DFT results

Crystal & Case & Method & Remark & Result \\
\hline
aqueous cleavage of the Si-N bond of Si(NHSiH3)3-NH2 (a cluster model of silicon nitride) by water (helped by acetic acid) & 3 extra explicit H2O, [etchant] = 1 M, associative alternative to the lowest pathway found & r2SCAN-D4/SMD//B3LYP-D4 & this method missed its lab check; ωB97M-V's Si-N barriers are far below those from measured etch rates & Gibbs energy of activation at 25 °C taken as the largest increase from the reactants or any preceding minimum 29.2 kJ/mol \\
aqueous-phase reaction of H2O2 with the aluminum silicate model cluster Al(OH)2(H2O)–OSi(OH)3 that breaks the Al–O bond but preserves the O–O bond & 3 additional explicit water molecules, 1 M etchant, pathway in which the metal first binds the incoming group & DLPNO-CCSD(T)/CBS//B3LYP-D4 plus ωB97M-V/SMD solvation & this method missed its lab check; the metal has fewer neighbors than in many solids, so may react far more easily than its film; the metal may hold too few waters; ωB97M-V's barriers on metals are below measured ones; forms with a further bridge, which can be much lower, were left out & Gibbs energy of activation at 25 °C taken as the largest increase from the reactants or any preceding minimum 61.7 kJ/mol; log10(k_Eyring/s⁻¹) per bond at 25 °C with 1 mol/L etchant 2.0 \\
aqueous cleavage of the Ge-O bond of Ge(GeH3)3-OH (a cluster model of germanium) by HF2⁻ & 3 extra explicit H2O, [etchant] = 1 M, associative pathway & ωB97M-V/SMD//B3LYP-D4 & this method missed its lab check & Gibbs energy of activation at 25 °C taken as the largest increase from the reactants or any preceding minimum 55.2 kJ/mol; log10(k_Eyring/s⁻¹) per bond at 25 °C with 1 mol/L etchant 3.1; log_10 of the second-order transition-state theory rate constant per bond in M⁻¹ s⁻¹ (25 °C, dilute limit) 3.1 \\
aqueous Sn(OH)3-OSn(OH)3 + F⁻ reaction (Sn–O cleavage, SnO2 cluster model) & 3 additional explicit water molecules, 1 M etchant, pathway in which the metal first binds the incoming group & ωB97M-V/SMD//B3LYP-D4 & this method missed its lab check; another path, with a much lower barrier, may be taken instead; the metal has fewer neighbors than in many solids, so may react far more easily than its film; the metal may hold too few waters; ωB97M-V's barriers on metals are below measured ones; forms with a further bridge, which can be much lower, were left out & Gibbs energy of activation at 25 °C taken as the largest increase from the reactants or any preceding minimum 35.8 kJ/mol; log10(k_Eyring/s⁻¹) per bond at 25 °C with 1 mol/L etchant 6.5 \\
attack of HCl in water that splits the Ga–O bond of the anionic gallium silicate model cluster [Ga(OH)3–OSi(OH)3]⁻ & route starting with metal binding of the new group, in 1 M pre-associated etchant with 3 extra explicit solvent waters & PBE0-D3(BJ)/SMD//B3LYP-D4 & this method missed its lab check; the metal has fewer neighbors than in many solids, so may react far more easily than its film; the metal may hold too few waters; ωB97M-V's barriers on metals are below measured ones; forms with a further bridge, which can be much lower, were left out & Gibbs energy of activation at 25 °C taken as the largest increase from the reactants or any preceding minimum 44.1 kJ/mol; lg(k/s⁻¹) per bond from Eyring theory at 25 °C and c(preassociated etchant) = 1 mol/L 5.1 \\
aqueous cleavage of the Ge-Ge bond of Ge(GeH3)(OH)2-GeH3 (a cluster model of germanium) by F⁻ with NH4⁺ & extra explicit H2O: 3, etchant: 1 mol/L, preassociated, mechanism: associative & ωB97M-V/SMD//B3LYP-D4 & this method missed its lab check; ωB97M-V's barriers for Ge and SiGe are far above those from measured etch rates & Gibbs energy of activation at 25 °C taken as the largest increase from the reactants or any preceding minimum 117.3 kJ/mol; lg(k/s⁻¹) per bond from Eyring theory at 25 °C and c(preassociated etchant) = 1 mol/L -7.8 \\
Si–N bond rupture upon HF attack on the silicon nitride model compound Si(NH2)2F-NHSiH3 in aqueous media & no further explicit waters, etchant at 1 mol/L, associative path & r2SCAN-D4/SMD//B3LYP-D4 & this method missed its lab check; probably overstates the barrier, as another protonated group would leave first; ωB97M-V's Si-N barriers are far below those from measured etch rates & free energy of activation ΔG_act (25 °C, max. rise from reactants or any prior minimum, even off-path) 125.7 kJ/mol; log10(k_Eyring/s⁻¹) per bond at 25 °C with 1 mol/L etchant -9.2 \\
the aqueous oxidation of the Si-H bond of SiH-H on an edge of a ten-atom cage cut from silicon and capped with H, as on a (100) face (a cluster model of silicon) by HO2⁻ & 3 further explicit waters, etchant at 1 mol/L, multistep oxidation & PBE0-D3(BJ)/SMD//B3LYP-D4 & this method missed its lab check & Gibbs energy of activation at 25 °C taken as the largest increase from the reactants or any preceding minimum 62.1 kJ/mol; log10(k_Eyring/s⁻¹) per bond at 25 °C with 1 mol/L etchant 1.9 \\